We ran DFT (PBEsol) on Cd substituting for Ag in AgAu₂ (#139) (on 1 of 9 sublattice sites) and found that its density of states within about 0.4 eV of the Fermi level is 0.281 states/eV per atom.

We ran DFT (PBEsol) on a neutral Co antisite on the Ge site in ordered CoGe₀.₃₇₅Si₀.₆₂₅ (#146) (supercell size: 64 atoms) (remark: doubtful: the moment doesn't fit the electron count, so bands are partly filled on this k-mesh) and found that its net spin moment of the cell is 4.391 μB and its largest spin moment on one atom is 1.722 μB.

When Bi₂Co₂TaSc (#31) is calculated with DFT (PBEsol), the bulk modulus is 131 GPa.

We ran PBEsol+SOC on AlNiPdRh(110) surface (#216) (6.3-Å-thick slab) and found that its net magnetic moment is 0.26 μB per atom.

When SnGe₂Si₃N₈ (#9) is calculated with DFT (PBEsol), the static dielectric constant is 9.9.

We ran WC on LiAgCdGeSe3Te (P1) (remark: doubtful: it includes the strain energy of another functional's geometry) and found that its energy of mixing from Li2CdGeSe3Te and Ag2CdGeSe3Te in the Cm structure is -1.440 meV/atom.

We ran DFT (PBEsol) on the (010) surface of NpPt (Cmcm) (10.3 Å film) and found that its surface energy is 1.25 J/m².

We ran HSE06 hybrid DFT on a neutral Cd self-interstitial in Hg₅CdSTe₅ (#8) (36-atom supercell, elemental reference states) (remark: doubtful: it includes the strain energy of another functional's geometry) and found that its formation energy is 1.03 eV.

When Zn₇Mg₂Sr₃ (#12) is calculated with PET-OMAD-S (machine-learned potential) (remark: without LO-TO splitting), the highest zone-center phonon frequency is 244 cm⁻¹.

We ran DFT (PBEsol) on AgY₃Mg₂(110) surface (#123) (5.2-Å-thick slab) and found that its work function is 3.64 eV.

We ran PBEsol+DMFT on a neutral Pd-site vacancy (site 1 of 4) in BiPd₉V₂ (#123) (supercell size: 24 atoms) and found that its largest lasting moment of a d shell in the paramagnet is 1.992 μB and its largest instantaneous moment of a d shell is 2.579 μB.

When Sb substituting for Cu (site 1 of 2) in Cu₃Ba₂O₄Br₂ (#69) (on 1 of 9 sublattice sites) is calculated with SOGGA, the density of states within about 0.4 eV of the Fermi level is 0.185 states/eV per atom, the spin polarisation near the Fermi level is 21.46 %, the net spin moment of the cell is 1.705 μB and the largest spin moment on one atom is 0.472 μB.

We ran DFT-LDA on ZnMg₂O₃(010) surface (#40) (11.9-Å-thick slab) and found that its electron affinity is 3.84 eV.

When GaAuZr(112̄0) surface (#186) (6.5-Å-thick slab) is calculated with AM05, the work function is 4.28 eV.

We ran r2SCAN meta-GGA on the (101) surface of PtPd3Au2 (P4/mmm) (13.6 Å film) and found that its work function is 5.10 eV.

When a freestanding sheet of Nb₃TeCl₇ (#164) (1 monolayer) is calculated with HSE06+D3(BJ), the mean electron effective mass is 2.15 electron masses.

When the (110) surface of Ta4WMo (P4/mmm) (9.1 Å film) is calculated with HSE12s+SOC, the density of states within about 0.2 eV of the Fermi level is 0.685 states/eV per atom.

When Zn substituting for Ag in Au3AgSn3 (R-3) (1 in 4) is calculated with r2SCAN meta-GGA, the lattice constant a is 8.070 Å, the lattice constant c is 17.46 Å, the mean distance from the doped site to its 12 nearest neighbours is 3.067 Å and the change in volume per atom is -0.764 %.

We ran rev-vdW-DF2 on PdPtSi (#129) and found that its density of states within about 0.4 eV of the Fermi level is 0.222 states/eV per atom.

When PdMgSrBa (#160) is calculated with DFT (PBEsol), the lowest optical phonon at the zone centre (negative if imaginary) is 56.54 cm⁻¹.

When a neutral Bi antisite on the Br site in BiSrCsBr₆ (#149) (supercell size: 27 atoms) is calculated with r2SCAN+D4, the net spin moment of the cell is 2 μB and the largest spin moment on one atom is 1.010 μB.

We ran r2SCAN meta-GGA on a neutral B-site vacancy in Co₅Ti₃B₂ (#127) (40-atom supercell, elemental reference states) (remark: doubtful) and found that its formation energy is 1.75 eV.

We ran HISS on Au₅ScY₄(110) surface (#123) (7.4-Å-thick slab) and found that its calculated band gap is 0.00 eV.

When O substituting for N (next to 6 Ti) in VTiCN (R3m) (1 in 8) is calculated with optPBE-vdW (remark: doubtful: it includes the strain energy of another functional's geometry), the substitution energy is -1.85 eV.